Simulation summary

Crystal  Case  Theory  Remark  Log10 of the lowest-barrier hop's rate per second (charge 0, from two H on metals to H2, at 100 °C)  Log10 of the lowest-barrier hop's rate per second (charge 0, from two H on metals to H2, at 250 °C)  Log10 of the lowest-barrier hop's rate per second (charge 0, from two H on metals to H2, at 400 °C)
an O vacancy holding two H in amorphous In-Ga oxide (In:Ga = 1:1)  mean over sites  HSE06 + transition-state theory with r²SCAN prefactors  a learned potential made the glass; not checked against measurements; a larger cell would probably lower r2SCAN's barrier at some sites  -6.0  -0.4  2.7